Relaxed structures from a DFT study of interstitial B at the Si core of the basal 90° Shockley partial in SiC (P63mc)

They can include metastable forms and reference structures, such as a clean host or a free molecule. Learned potentials proposed many of the starting structures, and made any amorphous part.

The defect in the dipole's cell (BC448Si448, charge +1), relaxed in r2SCAN:
897
Lattice="19.5527 -20.1928 -1.5565 17.7566 20.1928 1.5522 0 0 12.3107" pbc="T T T"
Si 8.978 -2.387 -0.185
C 8.893 -5.506 -0.063
C 17.586 -17.966 -0.013
Si 19.378 -17.34 -0.009
C 19.456 -15.448 -0.011
Si 15.937 -14.8 -0.012
Si 21.246 -14.821 -0.012
C 15.968 -12.911 -0.012
C 21.284 -12.919 -0.013
Si 14.203 -12.281 -0.012
Si 19.511 -12.288 -0.012
Si 24.854 -12.305 -0.02
C 14.203 -10.408 -0.013
C 19.52 -10.396 -0.012
C 24.868 -10.39 -0.015
Si 12.428 -9.795 -0.014
Si 17.74 -9.768 -0.011
Si 23.084 -9.752 -0.013
Si 28.436 -9.762 -0.016
C 12.411 -7.921 -0.019
C 17.718 -7.875 -0.01
C 23.077 -7.839 -0.01
C 28.452 -7.827 -0.009
Si 8.886 -7.354 -0.035
Si 14.169 -7.286 -0.012
Si 19.485 -7.241 -0.009
Si 24.857 -7.191 -0.009
Si 30.258 -7.242 -0.005
C 14.128 -5.409 -0.009
C 19.429 -5.351 -0.007
C 24.827 -5.275 -0.007
C 30.307 -5.334 0.003
Si 10.647 -4.889 -0.02
Si 5.419 -4.812 -0.022
Si 15.87 -4.75 -0.006
Si 21.189 -4.703 -0.007
Si 32.136 -4.718 0
Si 26.61 -4.597 0.025
C 10.655 -3.058 -0.01
C 5.502 -2.925 -0.019
C 15.767 -2.859 0.001
C 21.064 -2.806 -0.007
C 32.297 -2.811 0.02
Si 13.983 -2.256 0.003
Si 3.805 -2.236 0.01
Si 19.244 -2.195 -0.003
Si 24.537 -2.094 0.046
C 13.777 -0.368 0.027
C 19.034 -0.309 0
C 36.03 -0.305 -0.005
C 26.446 -2.658 0.135
Si 30.574 -2.134 0.067
C 4.065 -0.343 0.071
Si 5.94 0.246 0.122
Si 11.986 0.228 0.07
Si 27.111 0.568 0.382
Si 9.406 0.204 1.2
C 8.079 -3.028 1.362
Si 25.034 0.553 1.417
C 8.966 2.096 1.412
C 20.238 -17.978 1.533
C 22.122 -15.463 1.529
C 16.805 -15.436 1.526
Si 18.585 -14.809 1.527
Si 23.922 -14.847 1.521
C 13.323 -12.89 1.527
C 18.622 -12.913 1.526
C 23.955 -12.934 1.52
Si 16.855 -12.284 1.526
Si 22.179 -12.292 1.525
C 11.548 -10.416 1.526
C 16.858 -10.402 1.526
C 22.192 -10.39 1.526
C 27.542 -10.404 1.522
Si 9.773 -9.809 1.524
Si 15.082 -9.781 1.527
Si 20.407 -9.762 1.528
Si 25.762 -9.749 1.524
C 9.766 -7.946 1.511
C 15.061 -7.898 1.526
C 20.389 -7.861 1.529
C 25.765 -7.822 1.528
Si 11.53 -7.328 1.526
Si 16.821 -7.259 1.529
Si 22.163 -7.224 1.529
Si 27.552 -7.182 1.531
C 6.264 -5.456 1.515
C 11.51 -5.467 1.529
C 16.768 -5.374 1.532
C 22.111 -5.328 1.531
C 27.56 -5.249 1.538
Si 8.036 -4.877 1.457
Si 13.241 -4.79 1.529
Si 18.518 -4.727 1.533
Si 23.88 -4.671 1.536
Si 29.398 -4.67 1.529
C 2.907 -2.871 1.542
C 13.165 -2.899 1.541
C 18.399 -2.833 1.537
C 29.477 -2.766 1.505
Si 6.382 -2.357 1.525
Si 11.396 -2.312 1.525
Si 16.598 -2.217 1.543
Si 21.896 -2.169 1.546
C 21.656 -0.287 1.542
C 33.389 -0.286 1.509
Si 19.863 0.334 1.547
Si 35.187 0.337 1.528
Si 29.93 0.388 1.522
C 19.705 2.225 1.545
Si 5.186 2.8 1.543
Si 10.749 2.757 1.515
Si 16.142 2.822 1.547
Si 21.445 2.875 1.546
Si 31.857 2.888 1.542
C 5.25 4.701 1.535
C 10.685 4.661 1.53
C 16.061 4.712 1.543
C 21.384 4.757 1.548
C 31.918 4.771 1.542
Si 7.057 5.311 1.508
Si 12.466 5.314 1.539
Si 17.83 5.357 1.543
Si 28.419 5.453 1.547
C 7.078 7.234 1.526
C 12.443 7.225 1.54
C 17.796 7.251 1.543
C 23.113 7.291 1.55
C 28.423 7.316 1.542
Si 10.655 7.851 1.537
Si 16.013 7.868 1.543
Si 21.337 7.893 1.546
Si 26.648 7.915 1.548
C 10.662 9.771 1.542
C 16.011 9.762 1.543
C 21.33 9.768 1.543
C 26.644 9.774 1.538
Si 14.236 10.394 1.544
Si 19.561 10.397 1.543
Si 24.869 10.384 1.54
C 14.264 12.302 1.547
C 19.579 12.287 1.544
C 24.869 12.25 1.535
Si 16.054 12.924 1.547
Si 21.355 12.9 1.542
C 21.4 14.781 1.542
Si 17.914 15.448 1.55
C 23.725 -2.777 1.561
Si 33.196 -2.179 1.556
Si 27.654 -2.077 1.594
C 11.153 -0.422 1.591
C 1.359 -0.316 1.551
C 16.378 -0.331 1.56
Si 3.164 0.305 1.567
Si 14.559 0.284 1.583
C 3.359 2.197 1.55
C 14.373 2.177 1.55
C 30.078 2.276 1.552
C 24.886 2.404 1.552
Si 26.641 3.003 1.607
C 26.654 4.852 1.576
Si 23.133 5.417 1.557
C 16.117 14.819 1.55
C 18.035 17.344 1.556
Si 16.296 17.993 1.556
C 28.149 -0.235 1.708
C 6.752 -0.521 1.757
C 8.282 -0.527 2.472
Si 8.813 -2.358 2.906
Si 8.886 -7.341 3.045
C 8.883 -5.481 3.02
Si 10.621 -4.833 3.049
Si 24.665 -2.111 3.048
C 30.825 -0.256 3.012
C 24.386 -0.231 3.007
Si 7.942 2.721 2.971
C 7.954 4.645 3.026
C 17.578 -17.966 3.065
Si 19.372 -17.34 3.068
C 19.453 -15.448 3.066
Si 15.948 -14.785 3.066
Si 21.243 -14.82 3.065
C 15.975 -12.902 3.067
C 21.283 -12.918 3.064
Si 14.206 -12.282 3.068
Si 19.51 -12.288 3.066
Si 24.856 -12.308 3.057
C 14.205 -10.41 3.066
C 19.519 -10.396 3.067
C 24.868 -10.393 3.063
Si 12.431 -9.799 3.064
Si 17.74 -9.769 3.067
Si 23.085 -9.753 3.065
Si 28.435 -9.758 3.063
C 12.417 -7.931 3.059
C 17.717 -7.877 3.068
C 23.077 -7.84 3.068
C 28.447 -7.823 3.071
Si 14.171 -7.288 3.063
Si 19.485 -7.243 3.069
Si 24.858 -7.194 3.068
Si 30.245 -7.212 3.076
C 14.13 -5.411 3.064
C 19.428 -5.353 3.071
C 24.832 -5.28 3.068
C 30.276 -5.291 3.082
Si 5.42 -4.817 3.064
Si 15.869 -4.749 3.071
Si 21.189 -4.707 3.072
Si 32.108 -4.705 3.075
Si 26.623 -4.614 3.075
C 5.509 -2.94 3.072
C 10.578 -2.939 3.056
C 15.762 -2.856 3.078
C 21.055 -2.815 3.08
C 32.205 -2.807 3.076
C 26.574 -2.681 3.074
Si 3.802 -2.246 3.08
Si 13.973 -2.249 3.085
Si 19.241 -2.198 3.079
Si 30.431 -2.117 3.073
C 13.69 -0.367 3.14
C 3.983 -0.348 3.109
C 19.024 -0.314 3.078
C 36.021 -0.303 3.078
Si 5.774 0.243 3.145
Si 0.522 0.323 3.095
Si 17.228 0.312 3.088
Si 22.525 0.367 3.055
Si 32.575 0.358 3.052
C 6.072 2.134 3.067
C 11.656 2.12 3.086
C 17.057 2.205 3.083
C 32.71 2.249 3.075
C 22.337 2.253 3.084
C 27.515 2.374 3.146
Si 2.494 2.834 3.092
Si 13.445 2.782 3.089
Si 18.809 2.847 3.081
Si 24.051 2.94 3.106
Si 34.488 2.869 3.076
Si 29.27 2.993 3.09
C 13.372 4.681 3.08
C 18.732 4.733 3.082
C 24.019 4.808 3.104
C 29.295 4.843 3.081
Si 9.758 5.279 3.064
Si 15.152 5.334 3.082
Si 20.49 5.379 3.085
Si 25.773 5.449 3.11
Si 31.067 5.43 3.081
C 9.758 7.21 3.075
C 15.122 7.237 3.082
C 20.459 7.266 3.084
C 25.766 7.313 3.092
Si 7.979 7.865 3.069
Si 13.334 7.855 3.081
Si 18.681 7.879 3.082
Si 23.99 7.909 3.087
Si 29.308 7.914 3.082
C 13.338 9.761 3.083
C 18.675 9.765 3.082
C 23.985 9.773 3.08
Si 11.561 10.407 3.085
Si 16.904 10.396 3.083
Si 22.213 10.393 3.081
C 11.585 12.327 3.094
C 16.929 12.294 3.085
C 22.222 12.272 3.08
Si 13.385 12.936 3.09
Si 18.71 12.917 3.084
Si 23.996 12.869 3.073
C 13.443 14.836 3.096
C 18.769 14.806 3.087
Si 20.554 15.428 3.084
Si 15.255 15.459 3.093
C 15.384 17.357 3.102
Si 18.935 17.98 3.096
Si 11.815 0.219 3.187
Si 27.866 0.564 3.436
Si 8.343 0.214 4.293
C 8.065 -3.008 4.496
Si 29.968 0.534 4.468
C 8.796 2.083 4.502
C 20.237 -17.977 4.606
C 22.121 -15.461 4.603
C 16.804 -15.438 4.605
Si 18.585 -14.81 4.606
Si 23.921 -14.845 4.596
C 13.32 -12.897 4.607
C 18.622 -12.914 4.606
C 23.954 -12.933 4.596
Si 16.855 -12.284 4.606
Si 22.179 -12.292 4.602
C 11.549 -10.416 4.603
C 16.858 -10.401 4.607
C 22.192 -10.391 4.604
C 27.541 -10.404 4.599
Si 9.774 -9.81 4.599
Si 15.082 -9.779 4.605
Si 20.408 -9.76 4.605
Si 25.762 -9.749 4.603
C 9.767 -7.948 4.584
C 15.06 -7.896 4.604
C 20.392 -7.859 4.607
C 25.763 -7.822 4.608
Si 11.529 -7.326 4.589
Si 16.82 -7.26 4.607
Si 22.168 -7.22 4.607
Si 27.547 -7.176 4.612
C 6.265 -5.462 4.597
C 11.508 -5.462 4.582
C 16.766 -5.375 4.609
C 22.122 -5.321 4.609
C 27.539 -5.239 4.625
Si 8.027 -4.868 4.556
Si 13.247 -4.801 4.603
Si 18.517 -4.728 4.61
Si 23.899 -4.664 4.608
Si 29.348 -4.61 4.607
C 2.914 -2.865 4.62
C 13.179 -2.921 4.613
C 18.393 -2.836 4.614
C 23.801 -2.76 4.601
C 29.347 -2.636 4.602
Si 11.415 -2.365 4.626
Si 6.386 -2.298 4.608
Si 16.596 -2.218 4.618
Si 21.93 -2.168 4.604
Si 33.151 -2.178 4.607
C 1.377 -0.316 4.641
C 16.389 -0.332 4.624
C 21.673 -0.29 4.583
C 33.371 -0.286 4.606
Si 14.583 0.286 4.641
Si 19.87 0.331 4.604
Si 35.174 0.337 4.616
Si 25.101 0.395 4.602
C 3.373 2.192 4.634
C 14.388 2.18 4.623
C 19.706 2.223 4.618
C 24.945 2.29 4.634
C 30.135 2.382 4.619
Si 10.68 2.685 4.598
Si 5.207 2.785 4.627
Si 16.149 2.825 4.621
Si 21.445 2.871 4.619
Si 31.889 2.932 4.616
C 10.652 4.62 4.61
C 5.257 4.692 4.615
C 16.065 4.714 4.62
C 21.383 4.755 4.622
C 26.656 4.831 4.65
C 31.937 4.802 4.618
Si 7.064 5.297 4.587
Si 12.449 5.294 4.616
Si 17.832 5.358 4.62
Si 23.13 5.423 4.629
Si 28.421 5.443 4.631
C 7.081 7.227 4.604
C 12.435 7.215 4.618
C 17.797 7.252 4.621
C 23.111 7.295 4.625
C 28.424 7.31 4.623
Si 10.652 7.852 4.615
Si 16.013 7.868 4.62
Si 21.336 7.894 4.622
Si 26.649 7.914 4.627
C 10.659 9.771 4.619
C 16.012 9.762 4.621
C 21.329 9.769 4.62
C 26.644 9.772 4.616
Si 14.237 10.397 4.622
Si 19.561 10.397 4.621
Si 24.87 10.386 4.617
C 14.265 12.303 4.626
C 19.579 12.286 4.621
C 24.871 12.255 4.612
Si 16.055 12.924 4.625
Si 21.355 12.898 4.62
C 16.118 14.818 4.629
C 21.4 14.779 4.621
Si 17.914 15.449 4.628
C 18.034 17.347 4.637
Si 16.292 17.993 4.637
Si 27.376 -2.059 4.673
C 6.599 -0.401 4.687
Si 3.193 0.301 4.667
Si 26.658 2.973 4.676
C 11.022 -0.535 4.835
C 26.883 -0.23 4.797
C 9.483 -0.555 5.513
Si 8.978 -2.387 5.971
C 17.585 -17.966 6.14
Si 19.378 -17.34 6.145
C 19.456 -15.448 6.145
Si 15.938 -14.799 6.144
Si 21.246 -14.821 6.144
C 15.968 -12.91 6.144
C 21.284 -12.919 6.142
Si 14.203 -12.281 6.144
Si 19.512 -12.288 6.143
Si 24.854 -12.306 6.135
C 14.203 -10.408 6.143
C 19.52 -10.396 6.144
C 24.867 -10.392 6.141
Si 12.428 -9.795 6.142
Si 17.74 -9.768 6.145
Si 23.084 -9.752 6.143
Si 28.436 -9.759 6.14
C 12.411 -7.922 6.136
C 17.718 -7.876 6.145
C 23.077 -7.839 6.147
C 28.447 -7.824 6.148
Si 8.886 -7.354 6.12
Si 14.169 -7.287 6.143
Si 19.486 -7.242 6.146
Si 24.858 -7.193 6.147
Si 30.245 -7.212 6.136
C 8.893 -5.506 6.092
C 14.127 -5.41 6.147
C 19.43 -5.352 6.148
C 30.274 -5.29 6.133
Si 10.647 -4.889 6.136
Si 5.42 -4.812 6.134
Si 15.869 -4.751 6.149
Si 21.191 -4.705 6.146
Si 32.102 -4.697 6.14
C 10.655 -3.058 6.146
C 5.504 -2.926 6.136
C 21.063 -2.81 6.139
C 32.186 -2.788 6.137
Si 19.244 -2.197 6.147
Si 30.393 -2.113 6.117
C 24.216 -0.253 6.105
C 36.029 -0.304 6.146
C 30.645 -0.223 6.078
Si 22.467 0.358 6.129
Si 32.508 0.369 6.122
C 11.683 2.121 6.141
Si 7.953 2.725 6.09
C 7.957 4.648 6.125
Si 9.758 5.283 6.144
Si 7.979 7.865 6.146
C 24.829 -5.277 6.154
Si 26.62 -4.613 6.186
C 15.765 -2.86 6.157
Si 13.982 -2.256 6.159
Si 3.807 -2.236 6.165
Si 24.625 -2.106 6.167
C 13.776 -0.368 6.183
C 4.066 -0.343 6.226
C 19.033 -0.312 6.151
Si 11.985 0.228 6.226
Si 0.516 0.325 6.165
Si 17.222 0.312 6.165
C 6.102 2.143 6.183
C 17.054 2.204 6.162
C 22.331 2.252 6.153
C 32.699 2.252 6.154
C 27.505 2.35 6.23
Si 2.491 2.837 6.166
Si 13.457 2.794 6.153
Si 18.808 2.844 6.158
Si 24.05 2.942 6.155
Si 29.262 2.941 6.175
Si 34.485 2.866 6.157
C 13.377 4.688 6.155
C 18.731 4.731 6.159
C 24.018 4.808 6.159
C 29.289 4.811 6.169
Si 15.154 5.338 6.157
Si 20.489 5.378 6.16
Si 25.775 5.443 6.182
Si 31.06 5.419 6.159
C 9.758 7.211 6.152
C 15.122 7.239 6.158
C 20.459 7.265 6.16
C 25.766 7.308 6.168
Si 13.334 7.856 6.155
Si 18.681 7.879 6.16
Si 23.991 7.907 6.163
Si 29.308 7.915 6.16
C 13.337 9.761 6.157
C 18.676 9.765 6.16
C 23.985 9.772 6.157
Si 11.56 10.409 6.158
Si 16.904 10.395 6.16
Si 22.214 10.392 6.158
C 11.583 12.33 6.162
C 16.931 12.293 6.161
C 22.223 12.27 6.157
Si 13.382 12.94 6.163
Si 18.712 12.916 6.161
Si 23.997 12.866 6.152
C 13.435 14.842 6.166
C 18.772 14.806 6.163
Si 20.556 15.43 6.162
Si 15.247 15.461 6.165
C 15.358 17.361 6.168
Si 18.942 17.981 6.174
C 26.568 -2.68 6.251
Si 5.941 0.246 6.277
Si 27.152 0.538 6.53
Si 9.405 0.204 7.356
C 8.079 -3.028 7.518
Si 8.036 -4.877 7.613
Si 33.199 -2.178 7.648
C 33.384 -0.284 7.649
Si 25.048 0.546 7.564
C 8.966 2.096 7.568
C 20.238 -17.979 7.687
C 22.122 -15.463 7.684
C 16.805 -15.437 7.682
Si 18.585 -14.809 7.682
Si 23.922 -14.847 7.677
C 13.323 -12.893 7.684
C 18.622 -12.914 7.682
C 23.955 -12.934 7.677
Si 16.854 -12.286 7.682
Si 22.179 -12.292 7.681
C 11.548 -10.417 7.682
C 16.858 -10.403 7.682
C 22.192 -10.391 7.682
C 27.542 -10.404 7.677
Si 9.773 -9.81 7.679
Si 15.082 -9.781 7.682
Si 20.407 -9.762 7.683
Si 25.762 -9.749 7.68
C 9.766 -7.946 7.666
C 15.061 -7.898 7.681
C 20.39 -7.861 7.685
C 25.765 -7.822 7.686
Si 11.53 -7.328 7.681
Si 16.821 -7.26 7.684
Si 22.164 -7.224 7.685
Si 27.552 -7.182 7.692
C 6.264 -5.456 7.671
C 11.51 -5.467 7.684
C 16.768 -5.374 7.687
C 22.112 -5.328 7.688
C 27.562 -5.25 7.709
Si 13.24 -4.79 7.685
Si 18.519 -4.727 7.687
Si 23.881 -4.671 7.687
Si 29.4 -4.67 7.688
C 2.908 -2.871 7.695
C 13.165 -2.899 7.697
C 18.4 -2.833 7.689
C 23.73 -2.776 7.672
C 29.481 -2.766 7.71
Si 6.382 -2.357 7.681
Si 11.395 -2.312 7.681
Si 16.598 -2.217 7.697
Si 21.899 -2.169 7.679
C 11.153 -0.422 7.747
C 1.359 -0.316 7.704
C 16.378 -0.332 7.713
C 21.658 -0.288 7.678
Si 3.165 0.305 7.722
Si 14.559 0.284 7.738
Si 19.864 0.333 7.691
Si 35.184 0.338 7.675
Si 29.927 0.391 7.676
C 3.359 2.197 7.705
C 14.373 2.177 7.705
C 19.706 2.225 7.695
C 30.08 2.278 7.715
C 24.895 2.397 7.711
Si 5.186 2.8 7.699
Si 10.749 2.757 7.67
Si 16.142 2.822 7.7
Si 21.446 2.874 7.692
Si 31.858 2.889 7.698
C 5.25 4.702 7.69
C 10.685 4.66 7.686
C 16.061 4.713 7.697
C 21.384 4.757 7.698
C 26.658 4.843 7.732
C 31.918 4.771 7.698
Si 7.057 5.311 7.663
Si 12.466 5.314 7.694
Si 17.83 5.357 7.697
Si 23.133 5.416 7.702
Si 28.421 5.451 7.705
C 7.078 7.234 7.681
C 12.443 7.225 7.695
C 17.796 7.251 7.698
C 23.113 7.29 7.7
C 28.424 7.314 7.699
Si 10.654 7.851 7.691
Si 16.012 7.867 7.698
Si 21.337 7.892 7.699
Si 26.649 7.915 7.704
C 10.659 9.77 7.694
C 16.012 9.762 7.698
C 21.33 9.768 7.697
C 26.645 9.774 7.694
Si 14.236 10.395 7.696
Si 19.561 10.397 7.698
Si 24.869 10.384 7.695
C 14.265 12.301 7.697
C 19.58 12.286 7.699
C 24.87 12.25 7.69
Si 16.055 12.923 7.698
Si 21.356 12.899 7.697
C 16.118 14.818 7.698
C 21.401 14.781 7.698
Si 17.914 15.448 7.701
C 18.036 17.344 7.704
Si 16.296 17.993 7.696
Si 27.655 -2.085 7.772
Si 26.65 2.991 7.759
C 6.752 -0.521 7.913
C 28.148 -0.241 7.901
C 8.281 -0.527 8.628
Si 8.813 -2.358 9.061
Si 30.616 -2.132 9.116
Si 7.942 2.721 9.127
C 17.582 -17.967 9.22
Si 19.375 -17.34 9.224
C 19.454 -15.448 9.222
Si 15.945 -14.792 9.222
Si 21.244 -14.82 9.221
C 15.972 -12.907 9.222
C 21.283 -12.918 9.219
Si 14.205 -12.284 9.223
Si 19.51 -12.288 9.221
Si 24.856 -12.307 9.213
C 14.205 -10.411 9.222
C 19.519 -10.396 9.222
C 24.869 -10.391 9.22
Si 12.431 -9.799 9.22
Si 17.739 -9.77 9.222
Si 23.085 -9.753 9.221
Si 28.436 -9.762 9.219
C 12.418 -7.931 9.215
C 17.717 -7.877 9.223
C 23.077 -7.84 9.224
C 28.452 -7.827 9.228
Si 8.886 -7.341 9.201
Si 14.171 -7.287 9.218
Si 19.485 -7.242 9.224
Si 24.858 -7.193 9.224
Si 30.259 -7.243 9.215
C 8.882 -5.482 9.175
C 14.131 -5.41 9.22
C 19.428 -5.352 9.226
C 24.829 -5.279 9.229
C 30.31 -5.337 9.21
Si 5.419 -4.817 9.22
Si 10.62 -4.833 9.204
Si 15.869 -4.749 9.226
Si 21.188 -4.705 9.225
Si 32.142 -4.723 9.214
Si 26.613 -4.602 9.236
C 5.508 -2.94 9.227
C 10.578 -2.939 9.211
C 15.764 -2.855 9.233
C 21.059 -2.811 9.224
C 32.322 -2.825 9.189
C 26.462 -2.662 9.198
Si 3.8 -2.246 9.235
Si 13.974 -2.249 9.241
Si 19.242 -2.196 9.229
Si 24.585 -2.098 9.173
C 19.025 -0.312 9.227
C 30.843 -0.263 9.162
C 36.02 -0.303 9.227
C 24.341 -0.214 9.153
Si 0.522 0.323 9.247
Si 17.228 0.313 9.241
Si 22.5 0.375 9.196
Si 32.592 0.361 9.202
C 6.071 2.134 9.222
C 11.657 2.12 9.241
C 17.057 2.205 9.237
C 32.713 2.247 9.231
C 22.325 2.26 9.234
Si 2.494 2.834 9.247
Si 13.446 2.782 9.245
Si 18.808 2.848 9.233
Si 34.492 2.869 9.231
Si 24.034 2.96 9.248
Si 29.269 2.984 9.249
C 7.954 4.645 9.181
C 13.373 4.681 9.236
C 18.732 4.733 9.236
C 29.294 4.835 9.241
Si 9.758 5.279 9.22
Si 15.152 5.334 9.237
Si 20.49 5.38 9.237
Si 31.065 5.426 9.237
C 9.758 7.209 9.229
C 15.122 7.237 9.237
C 20.46 7.267 9.237
C 25.765 7.313 9.246
Si 7.979 7.865 9.224
Si 13.335 7.855 9.236
Si 18.681 7.879 9.237
Si 23.99 7.908 9.24
Si 29.308 7.913 9.238
C 13.338 9.761 9.236
C 18.675 9.766 9.237
C 23.984 9.772 9.235
Si 11.561 10.406 9.231
Si 16.904 10.396 9.237
Si 22.213 10.393 9.236
C 11.586 12.326 9.228
C 16.929 12.294 9.238
C 22.222 12.271 9.235
Si 13.385 12.936 9.231
Si 18.71 12.917 9.238
Si 23.996 12.869 9.229
C 13.443 14.837 9.226
C 18.769 14.807 9.24
Si 20.554 15.428 9.239
Si 15.255 15.459 9.233
C 15.386 17.358 9.226
Si 18.935 17.98 9.246
C 13.691 -0.367 9.295
C 3.982 -0.348 9.264
Si 5.773 0.243 9.301
Si 11.815 0.219 9.342
C 27.518 2.364 9.31
C 24.013 4.821 9.25
Si 25.771 5.45 9.261
Si 27.818 0.545 9.604
Si 8.343 0.214 10.448
Si 29.974 0.472 10.646
C 9.767 -7.948 10.739
Si 11.529 -7.326 10.745
C 11.508 -5.462 10.737
Si 8.027 -4.869 10.711
C 8.064 -3.008 10.651
C 29.903 -2.875 10.741
C 21.659 -0.282 10.737
C 8.796 2.083 10.658
Si 7.064 5.297 10.743
C 20.237 -17.977 10.762
C 22.121 -15.461 10.758
C 16.804 -15.44 10.761
Si 18.585 -14.81 10.761
Si 23.921 -14.845 10.751
C 13.319 -12.899 10.762
C 18.622 -12.915 10.761
C 23.954 -12.933 10.752
Si 16.854 -12.286 10.761
Si 22.179 -12.292 10.757
C 11.549 -10.416 10.758
C 16.858 -10.402 10.761
C 22.191 -10.39 10.76
C 27.542 -10.405 10.754
Si 9.773 -9.81 10.754
Si 15.082 -9.779 10.76
Si 20.408 -9.76 10.761
Si 25.764 -9.748 10.758
C 15.06 -7.896 10.759
C 20.391 -7.859 10.762
C 25.77 -7.814 10.763
Si 16.82 -7.259 10.762
Si 22.166 -7.22 10.763
Si 27.557 -7.173 10.768
C 6.264 -5.462 10.752
C 16.767 -5.374 10.764
C 22.117 -5.32 10.764
C 27.575 -5.2 10.78
Si 13.247 -4.801 10.759
Si 18.518 -4.726 10.766
Si 23.889 -4.662 10.763
Si 29.447 -4.745 10.761
C 2.909 -2.865 10.776
C 13.18 -2.921 10.768
C 18.399 -2.833 10.769
C 23.771 -2.752 10.757
Si 11.415 -2.365 10.781
Si 6.385 -2.298 10.763
Si 16.599 -2.217 10.773
Si 21.909 -2.161 10.76
Si 33.203 -2.181 10.762
B 28.766 -2.096 10.755
Si 26.902 -1.873 10.84
C 6.599 -0.401 10.842
C 1.373 -0.316 10.795
C 16.392 -0.331 10.779
C 33.386 -0.288 10.759
Si 3.192 0.3 10.822
Si 14.585 0.286 10.796
Si 19.861 0.334 10.758
Si 35.185 0.337 10.771
Si 24.979 0.481 10.756
C 3.373 2.191 10.789
C 14.389 2.18 10.778
C 19.699 2.225 10.772
C 24.9 2.346 10.786
C 30.122 2.339 10.777
Si 10.68 2.685 10.754
Si 5.206 2.785 10.782
Si 16.15 2.825 10.776
Si 21.437 2.877 10.773
Si 31.883 2.913 10.773
Si 26.64 2.978 10.831
C 10.653 4.621 10.765
C 5.257 4.691 10.77
C 16.066 4.714 10.775
C 21.381 4.759 10.777
C 26.65 4.834 10.803
C 31.931 4.787 10.774
Si 12.449 5.294 10.771
Si 17.833 5.358 10.775
Si 23.126 5.429 10.782
Si 28.417 5.442 10.786
C 7.081 7.227 10.759
C 12.436 7.214 10.773
C 17.798 7.252 10.776
C 23.109 7.299 10.78
C 28.422 7.309 10.778
Si 10.653 7.852 10.769
Si 16.014 7.868 10.775
Si 21.335 7.896 10.777
Si 26.648 7.914 10.782
C 10.662 9.772 10.772
C 16.012 9.763 10.775
C 21.328 9.77 10.775
C 26.644 9.773 10.771
Si 14.237 10.397 10.774
Si 19.56 10.398 10.776
Si 24.87 10.386 10.772
C 14.263 12.305 10.775
C 19.578 12.287 10.777
C 24.87 12.255 10.767
Si 16.054 12.925 10.776
Si 21.354 12.899 10.775
C 16.116 14.821 10.777
C 21.399 14.779 10.776
Si 17.914 15.449 10.779
C 18.034 17.348 10.785
Si 16.293 17.993 10.778
C 26.705 -0.079 10.946
C 11.023 -0.535 10.991
C 9.483 -0.555 11.668
Si 7.954 2.725 12.245
C 24.172 -0.235 12.275
C 30.693 -0.248 12.251
Si 0.517 0.324 12.323
Si 17.222 0.312 12.323
Si 22.434 0.368 12.298
Si 32.538 0.366 12.286
C 6.102 2.143 12.338
C 11.684 2.121 12.297
C 17.054 2.205 12.319
C 32.703 2.247 12.311
C 22.315 2.26 12.312
Si 2.491 2.837 12.322
Si 13.458 2.794 12.308
Si 18.808 2.845 12.316
Si 29.252 2.934 12.33
Si 34.488 2.866 12.313
Si 24.028 2.965 12.319
C 7.958 4.648 12.28
C 13.378 4.688 12.311
C 18.732 4.732 12.316
C 24.01 4.823 12.32
C 29.286 4.806 12.321
Si 9.758 5.283 12.299
Si 15.155 5.337 12.312
Si 20.49 5.379 12.318
Si 25.77 5.448 12.337
Si 31.057 5.415 12.315
C 9.759 7.212 12.307
C 15.124 7.238 12.313
C 20.46 7.266 12.317
C 25.765 7.312 12.323
Si 7.979 7.864 12.301
Si 13.336 7.854 12.311
Si 18.681 7.879 12.316
Si 23.989 7.908 12.319
Si 29.308 7.915 12.314
C 13.34 9.759 12.313
C 18.675 9.766 12.315
C 23.984 9.772 12.313
Si 11.564 10.402 12.313
Si 16.903 10.396 12.315
Si 22.213 10.392 12.314
C 11.589 12.318 12.317
C 16.927 12.296 12.316
C 22.222 12.271 12.313
Si 13.387 12.934 12.318
Si 18.71 12.918 12.316
Si 23.996 12.866 12.308
C 13.447 14.838 12.32
C 18.768 14.808 12.318
Si 20.554 15.431 12.318
Si 15.259 15.459 12.32
C 15.388 17.357 12.323
Si 18.937 17.981 12.329
C 27.489 2.365 12.386
